Computed values

With r2SCAN meta-GGA, we obtain for Y2Al3 (space group Cmce) a d_NN(Al–Al) of 2.63 Å and a closest Y–Al contact distance of 3.10 Å. With r2SCAN meta-GGA, we obtain for PuRe2SiC (space group Cmcm) a closest Re–C contact distance of 1.95 Å, a closest Re–Si contact distance of 2.47 Å and a closest Pu–C contact distance of 2.73 Å. Calculations on IrAu3Zn6 (space group P21/m) with r2SCAN meta-GGA yield a closest Ir–Zn contact distance of 2.56 Å, a d_NN(Zn–Zn) of 2.62 Å and a closest Au–Zn contact distance of 2.66 Å. Calculations on Mg7In (space group I4/mmm) with r2SCAN meta-GGA yield a closest Mg–In contact distance of 3.15 Å and a d_NN(Mg–Mg) of 3.15 Å. Calculations on Ca2Pt2ZnAl (space group Ibam) with r2SCAN meta-GGA yield a closest Pt–Al contact distance of 2.50 Å, a closest Pt–Zn contact distance of 2.59 Å and a closest Ca–Pt contact distance of 3.11 Å. With r2SCAN+U+rVV10, we obtain for (NH4)2VF5 (space group Pnma) a closest N–H contact distance of 1.02 Å, a closest H–F contact distance of 1.76 Å and a closest V–F contact distance of 1.91 Å. Calculations on α-Rb2Al2O(BO3)2 with r2SCAN meta-GGA yield a closest B–O contact distance of 1.37 Å, a closest Al–O contact distance of 1.73 Å and a closest Rb–O contact distance of 2.80 Å. With r2SCAN meta-GGA, we obtain for LaPd5 (space group Cmmm) a d_NN(Pd–Pd) of 2.77 Å and a closest La–Pd contact distance of 2.93 Å.